DFT results

formula	symmetry	system	method	remark	result
lithium interstitial in amorphous MoN	-	relaxed from the largest voids, mean over sites	PBEsol on r2SCAN geometries	the same calculation in r2SCAN missed its lab check; a learned potential made the glass; the glass settled further at some sites; single hops understate the barrier to diffusion	barrier of the easiest single hop 1.02 eV; solution energy at the easiest hop's saddle (against bulk Li) 0.01 eV
the reaction SiN(CH3)2* → N(CH3)2* + Si* on Ru/Si-terminated CsCl-type RuSi(110) precovered with 6.2 C per nm²	-	0.97 nm² cell	harmonic transition-state theory on RPBE//rev-vdW-DF2	the surface itself rearranges; the saddle has no imaginary mode on a rigid slab; the layer rearranges into a higher form than its reference, and a lower one may exist; may include a further rebuilding of the surface; the barrier may be too low, as DFT didn't follow the whole path; the saddle is mainly another motion than the bond's breaking	log10 of the backward rate constant in s⁻¹ (300 °C, per site at unit coverages) 1.5
bond scission of adsorbed CH3N(CH)CH2 that gives CH3N(CH)CH* and H* on platinum (111)	-	-	rev-vdW-DF2	this method missed its lab check	activation barrier from the adsorbed reactant 0.72 eV
an α-In2Se3-type monolayer of In2S3	-	in a form with sixfold metals and the middle anion off-centre, on its own relaxed lattice	LDA	not checked against measurements	energy relative to the polar form -74.68 meV per 5-atom cell
undercoordinated C site (three Si neighbors, one dangling bond) to which H has been added near the boundary between SiO2 and the polar planes of 4H-SiC (model 2)	-	0.9 Å into the 4H-SiC from interface 2, the C face, (000-1), of 4H-SiC against SiO2	HISS	one site in one model; a lower structure may be missing; the same calculation in HSE06 missed its lab check	passivation reaction energy (negative if exothermic) exchanging atoms with H2 molecules (Fermi level at mid-gap of 4H-SiC) -2.28 eV
sublimation 1/2 Zn2(C6H19N4Si)2(hmds)2(s) → ZnC12H37N5Si3(g) (C6H19N4Si has SMILES CN(C)[Si]([NH-])(N(C)C)N(C)C)	-	molecular crystal, space group P21/c, 2 formula units per primitive cell	rev-vdW-DF2	this method missed its lab check on differences between like compounds; this functional's sublimation energies depend on the pseudopotentials	static sublimation energy (no vibrations) 156.9 kJ/mol; sublimation enthalpy at 298 K (estimated as the static energy minus 2RT) 151.9 kJ/mol
SiH3Cl adsorbed on Co/Si-terminated CoSi(100) precovered with 0.6 iPr-dad per nm²	-	1.56 nm² cell, iPr-dad: 1,4-diisopropyl-1,4-diazabutadiene	optB88-vdW//rev-vdW-DF2	the same calculation in rev-vdW-DF2 missed its lab check on clean surfaces; it may split as it lands	adsorption energy (negative if bound) -1.69 eV
adsorbed I on F-precovered (10.1 nm⁻²) Si-terminated RhSi(011) of MnP type (cell axes ordered b < a < c)	-	1.58 nm² cell	rev-vdW-DF2	the surface itself rearranges; an adsorbed state may be short-lived; the layer has a lower arrangement that the search missed; may include a further rebuilding of the surface	net Bader charge on the adsorbate 0.05 e; work function change on adsorption -0.20 eV; highest harmonic wavenumber of the adsorbate 133 cm-1
hafnium zirconium oxide HfZrO4	Pc	La(Hf)–W(Hf), polar orthorhombic phase, Hf and Zr in alternate (001) planes, charge -2, spin 3/2, about C1 symmetry, nucleus: Hf with 7 O at 2.03 to 2.28 Å, 3.78 Å from the atom with the most spin	HSE06	-	net spin on the atom (in its Voronoi cell) 0.008 electrons; net d spin on the atom (in its PAW sphere) 0.008 electrons
Si	Fd-3m	Mn interstitial at the 90° Shockley partial dislocation, Burgers vector 1/6⟨112⟩, line along ⟨110⟩, glide plane (111), core structure: glide set, with the double-period reconstruction, one defect per 15.4 Å of line	r²SCAN	this method missed its lab check	binding energy to the dislocation (positive if they attract, Fermi level 0.07 eV above the valence band) 0.33 eV; binding energy to the dislocation (positive if they attract, Fermi level 0.59 eV above the valence band) 0.26 eV
tantalum nitride TaN	P-62m	vacancy-assisted Ge migration, on Ta's site, paired with a vacancy of Ta	r²SCAN	a structure wasn't relaxed in its final electronic state	Bader charge of Ge (in the lowest state) 0.56 e; magnetic moment of Ge (in the lowest state) 0 μB; relaxation volume (in the lowest state) -2.4 Å³; shortest Ge-N distance (in the lowest state) 2.01 Å
indium zinc oxide (amorphous, 1 In per 2 Zn)	-	O atom (bonded to 1 In and 2 Zn; to 2 In and 2 Zn without the defect; 2.23 Å from the defect) at an O vacancy (charge 0; the missing O was bonded to 2 In and 2 Zn; nearest metals Zn at 2.1 Å, Zn at 2.2 Å, In at 2.3 Å, In at 2.6 Å and Zn at 3.3 Å)	LAK on r2SCAN geometries	such values missed their lab check; a learned potential made the glass	quadrupole coupling C_Q of ¹⁷O -4.04 MHz
hafnon (HfO4Si)	-	point defect Ni(Hf), charge -2, spin 1, about C2v symmetry, nucleus: Si with 4 O at 1.61 to 1.64 Å, 3.45 Å from the atom with the most spin, mean of 2 alike	HSE06	-	net spin on the atom (in its Voronoi cell) 0.002 electrons; net s spin on the atom (in its PAW sphere) 0.001 electrons; net p spin on the atom (in its PAW sphere) 0.001 electrons; net d spin on the atom (in its PAW sphere) 0.001 electrons
amorphous In-Ga oxide (In:Ga = 1:5)	-	O atom (bonded to 1 In and 2 Ga; 3.05 Å from the defect) at interstitial H (charge -1; as H on metal; nearest metals Ga at 1.5 Å, Ga at 3.0 Å, Ga at 3.0 Å, Ga at 3.2 Å and Ga at 3.3 Å)	HSE06 on r2SCAN geometries	such values missed their lab check; a learned potential made the glass; usually not the lowest form at this charge	quadrupole coupling C_Q of ¹⁷O 5.97 MHz
monoclinic HfO2(001) between TaC(001) electrodes	-	O vacancy (2.1 Å into the monoclinic HfO2(001) from the electrode's outer plane; nearest its centre are Hf at 1.8 Å, Ta at 2.2 Å and Hf at 2.2 Å) in a stack	PBEsol on r2SCAN geometries	atoms' shifts narrowly missed their lab check; one small model of the interface; the stack has a lower, rebuilt form; atoms move off their sites	initial-state C 1s binding-energy shift caused by the defect (one atom 2.8 Å from the defect's centre, the lower in value of 2 sorts there) 0.13 eV; initial-state C 1s binding-energy shift caused by the defect (one atom 2.8 Å from the defect's centre, the higher in value of 2 sorts there) 0.34 eV; initial-state O 1s binding-energy shift caused by the defect (one atom 3.1 Å from the defect's centre) 0.23 eV; initial-state C 1s binding-energy shift caused by the defect (one atom 3.2 Å from the defect's centre) 0.10 eV; initial-state C 1s binding-energy shift caused by the defect (one atom 3.3 Å from the defect's centre) -0.33 eV; initial-state O 1s binding-energy shift caused by the defect (one atom 3.4 Å from the defect's centre) -0.16 eV
tantalum arsenide TaAs	I41md	self-supporting film (orientation (001), thickness 0.59 nm), 4 atomic layers, unlike faces with the top one Ta-terminated, with 8.4 H atoms/nm² adsorbed in an ordered layer on the top face, 300 K, current along the less conductive in-plane <100> axis, by projection on atomic spheres	r²SCAN	magnetic here, unlike the bulk, perhaps spuriously; functionals differ widely on its moments	share of the ballistic conductance (on the adsorbed H) 0.3 %; share of the ballistic conductance (layer 1 from the top, Ta) 52.7 %; share of the ballistic conductance (layer 2 from the top, As) 6.8 %; share of the ballistic conductance (layer 3 from the top, Ta) 26.3 %; share of the ballistic conductance (layer 4 from the top, As) 13.9 %
silicon-rich hydrogenated amorphous silicon nitride (SiN:H) with 13% H (modelled as Si52N56H16)	-	one NH3 molecule, at one cell's bottleneck, in a ring of 10 Si and 6 N atoms, centred 1.33 Å from the nearest atom of the undisturbed glass, closest contact H to H 1.65 Å, at the transition state	r2SCAN+rVV10	the glass is a bond-switching model; for the intact gas, which may also react with the glass; a lower path may be missing	harmonic wavenumber of the guest with the glass held still (7th highest mode) 750 cm-1; harmonic wavenumber of the guest with the glass held still (8th highest mode) 620 cm-1; harmonic wavenumber of the guest with the glass held still (9th highest mode) 450 cm-1; harmonic wavenumber of the guest with the glass held still (10th highest mode) 340 cm-1; harmonic wavenumber of the guest with the glass held still (11th highest mode) 270 cm-1
Fe_3/1T-PtSe2 (monolayer)	-	lowest form found, unreacted with the surface	r2SCAN+rVV10	this method missed its lab check; rests on an intact structure that is metastable against reacting with the surface	binding energy per atom against isolated adatoms (positive if bound) 0.50 eV; energy per atom relative to the bulk metal 2.21 eV; binding energy per atom against free atoms (positive if bound) 2.68 eV
water-induced Si–Ge bond scission in aqueous Si(GeH3)(OH)2-GeH3 (a molecular model of SiGe)	-	4 further explicit waters, in pure water, associative path	PBE0-D3(BJ)/SMD//B3LYP-D4	this method missed its lab check; ωB97M-V's barriers for Ge and SiGe are far above those from measured etch rates	Gibbs energy barrier at 25 °C (largest rise from the reactants or any minimum reached first) 67.1 kJ/mol; log10 of the Eyring rate per bond in s⁻¹ (25 °C, in pure water) 1.0
an As vacancy near the interface of pseudomorphic In0.5Al0.5As on In0.5Ga0.5As(001)	-	3.7 Å into the In0.5Ga0.5As from interface 1, at a site bonded to 2 Ga + 2 In	HSE06	one site in one model; the defect moves or rebonds away from this site	net spin moment (charge state -3) 0.00 μB; shortest distance across the vacancy, Ga-In (charge state -3) 2.66 Å
aqueous cleavage of the Si-N bond of Si(OSi(OH)3)(OH)2-NHSiH3 (a cluster model of nitride with silica on it) by H2F3⁻	-	3 further explicit waters, etchant at 1 mol/L, associative path	ωB97M-V/C-PCM//B3LYP-D4	this method missed its lab check; the change with temperature is unreliable; ωB97M-V's Si-N barriers are far below those from measured etch rates	log10 of the Eyring rate per bond in s⁻¹ (80 °C, 1 mol/L of etchant) 4.9
bare RuO2(110)	-	ordered monolayer of the thiol C8H18S (R-SH → RS* + H*, R = octyl, H* on a surface anion)	rev-vdW-DF2	this kind of calculation missed its lab check; r2SCAN+rVV10's magnetism here may be an artefact; at one density or more, a packing that reacted further is lower, so the layer may not last; at one density or more, without spin, though the layer may be magnetic	packing density with the lowest energy per molecule (out of 2.55, 3.4 and 5.1) 2.55 molecules/nm²
indium aluminum arsenide In3AlAs4	P-43m	point defect Ag(Al), an ordered alloy	DD-RSH-CAM	-	zero phonon line (electron capture at charge -1) 0.63 eV; relaxation energy (electron capture at charge -1) 0.14 eV; mean phonon energy (electron capture at charge -1) 17 meV; lower bound on the Huang Rhys factor (electron capture at charge -1) 8.1; classical barrier to nonradiative capture (electron capture at charge -1) 0.42 eV; emission peak if radiative (electron capture at charge -1) 0.49 eV
alpha-Ge	-	In(Ge)–V(Ge), in its lowest form at each charge	r²SCAN	-	lowest principal value of the elastic dipole (positive if it expands the crystal) (charge 0) -15.2 eV; middle principal value of the elastic dipole (positive if it expands the crystal) (charge 0) -5.8 eV; highest principal value of the elastic dipole (positive if it expands the crystal) (charge 0) -0.6 eV